r²SCAN run on Rb4Bi3SbF16 (P1) finished: r2SCAN-calculated ε_inf = 2.67
r²SCAN run on tetragonal Sn3MgSb3As (P4mm) finished: theoretical VBM–CBM gap = 0.00 eV
r²SCAN+rVV10 run on tetragonal La4Se4I (I4/m) finished: smallest principal plasma frequency ħω_p = 2.77 eV, ratio of the two largest principal plasma energies (smaller/larger) = 0.61, solar-weighted absorptance of a planar surface = 63 %, visible light transmittance of a film 200 nm thick = 3 %, localized surface plasmon resonance quality factor −ε1/ε2 at 555 nm = 0.00, optical reflectance for 555 nm light = 16 %
isotropic Eliashberg theory in r²SCAN run on cubic DyS (Fm-3m) finished: Tc (isotropic Migdal–Eliashberg) = 3.4 K
r²SCAN with spin-orbit coupling run on rhombohedral PbPoS3 (R3c) finished: VBM spin splitting (r2SCAN) = 272 meV, coefficient of the k-linear term in the valence-band-edge spin splitting calculated with r2SCAN = 3.06 eV Å, Rashba contribution to the spin texture at the valence band edge (r2SCAN) = 100 %, single-axis spin fraction at the valence band edge in r²SCAN = 50 %, r2SCAN overall share of valence-band-edge spins along a single axis = 50 %
GGA-PBEsol run on (01-12) rhombohedral Cr4Ti3C7 surface (R-3m), non-spin-polarized finished: vacuum work function = 4.23 eV
r²SCAN run on tetragonal Ga9Mg3O16 (P-4m2) finished: smallest principal plasma frequency ħω_p = 0.88 eV, ratio of the two largest principal plasma energies (smaller/larger) = 1, solar-weighted absorptance of a planar surface = 80 %, visible light transmittance of a film 10 nm thick = 96 %, localized surface plasmon resonance quality factor −ε1/ε2 at 633 nm = 0.00, optical reflectance for 633 nm light = 2 %
r²SCAN+rVV10 run on cristobalite-like GeSe2 (I-42d) finished: theoretical smallest direct gap = 2.17 eV; vs observed: GeSe2 (P21/c): band gap 2.5 eV (crystalline)
rev-vdW-DF2 run on Li3Pt2 (R-3m) finished: heat of formation = -0.48 eV per atom
r²SCAN run on hexagonal IrThSb (P6_3mc) finished: incompressibility = 116 GPa
GGA-PBEsol run on LiVO3 (R3c) finished: atomic volume = 9.4 Å³/atom
r²SCAN+rVV10 run on tetragonal CdAs2 (P4_32_12) finished: crystal density = 6.19 g/cc, crystal binding energy relative to isolated atoms = 2.53 eV per atom, DOS at the Fermi level = 0.036 per eV per atom; vs observed: CdAs2 (tetragonal, I4122): density 5.64 g/cm³